- the reaction CH2CHCH* → CHCHCH* + H* on Hf/N-terminated HfN(100): harmonic transition-state theory on RPBE//rev-vdW-DF2 (remark: the program warned about an electronic state) log10 of the forward rate constant in s⁻¹ (200 °C) 2.6, log10 of the forward rate constant in s⁻¹ (300 °C) 4.4, log10 of the forward rate constant in s⁻¹ (400 °C) 5.6, log10 of the backward rate constant in s⁻¹ (300 °C, per site at unit coverages) 5.1
- GaN (space group P6_3mc), In_Ga at the (0001) I1 stacking fault, charge 0: PBEsol on r2SCAN geometries (remark: not checked against measurements) segregation energy (on the site nearest the fault plane, negative if bound) -0.001 eV
- two-atom system of uncharged Zr and Bi in free space, lowest electronic state found, spin-unrestricted: scalar-relativistic r2SCAN expectation value of S² (0.8 Å apart) 0.75, expectation value of S² (0.9 Å apart) 0.75, expectation value of S² (1 Å apart) 0.75, expectation value of S² (1.1 Å apart) 0.75, expectation value of S² (1.2 Å apart) 1.15, expectation value of S² (1.3 Å apart) 3.76
- pristine W(110), reaction Ru(tmm)(CO)3 → C7H5O3Ru* + H* (by C-H scission; Ru(tmm)(CO)3 = tricarbonyl(trimethylenemethane)ruthenium) at a full inhibitor layer of aniline (bound by aniline → C6H6N* + ½ H2; 2.0 per nm²), less one molecule per cell,, 1.48 nm² cell: r2SCAN+rVV10 reacting C-H distance at the transition state 1.60 Å, reacting H-W distance at the transition state 1.79 Å, reacting C-W distance at the transition state 2.28 Å